## I4/mmm TiAl3(112) grown on R-3 BaSnF6(10-10)
r2SCAN+rVV10 results
d_min (film–substrate): 1.77 Å
potential step due to the interface dipole: -0.50 eV

## boron sitting on gallium or indium sites where the In0.25Ga0.75N layer meets the underlying GaN(0001), 2.85×10¹⁴ per cm²
HSE results
energy change on moving the impurity from the main interface site to the Ga site in the bulk of GaN: 0.65 eV
dopant energy on the Ga lattice site in the second In0.25Ga0.75N atomic layer from the interface, relative to the primary interface site: 0.00 eV
energy change on moving the impurity from the main interface site to the Ga site in the bulk of In0.25Ga0.75N: 0.08 eV

## SnO2-ended BaSnO3(001) covered by CuAu(101)
r2SCAN+rVV10 with HSE06 band edges results
Ec − EF at the interface: 0.31 eV

## Ti2N(110) covered by Ti(0001)
r2SCAN+rVV10 results
ideal work of separation: 4.40 J/m²
min(W_sep, 2γ_metal): 4.40 J/m²
angle of contact: 34 °
interlayer distance at the interface: 1.52 Å

## P4/nmm ZrSiS(001) on P-1 In4Sn3O12(001)
r2SCAN+rVV10 results
d_min (film–substrate): 2.12 Å
potential step due to the interface dipole: -0.55 eV

## F-43m InP(110)/P-4m2 InGaAs2(112) [zincblende (110)] heterojunction, fit 2
r2SCAN+rVV10 with dielectric-dependent hybrid r2SCAN band edges results
remark: not checked against measurements
barrier height for holes going from InP to InGaAs2: -0.49 eV
barrier height for electrons going from InGaAs2 to InP: 0.45 eV

## a-BO1.09N0.27/4H-SiC
dielectric-dependent PBE0 results
remark: a learned potential made the glass
calculated energy gap of the insulator: 8.368 eV

## Immm Sr2PdO3(101) on P-421m BaTe3(100)
r2SCAN+rVV10 results
ideal work of separation: 0.36 J/m²
d_min (film–substrate): 3.18 Å
potential step due to the interface dipole: -2.20 eV

## Pnma PdGe(011) on Immm Sr2PdO3(001)
r2SCAN+rVV10 results
d_min (film–substrate): 1.87 Å
potential step due to the interface dipole: 2.37 eV

## corundum-structured Al2O3(01−12) covered by Sn(100)
r2SCAN+rVV10 results
interlayer distance at the interface: 2.57 Å

## crystalline TaZrC2/a-HfO2 interface, interfacial oxygen 2 nm⁻²
r²SCAN results
remark: a learned potential made the glass; this method failed its lab check
EWF: 4.959 eV

## largely disordered AlY/a-ZrO2 interface, interfacial oxygen 2 nm⁻²
r²SCAN results
remark: a learned potential made the glass
Φm of the separated electrode: 3.139 eV
unrelaxed work of separation: 3.897 J/m²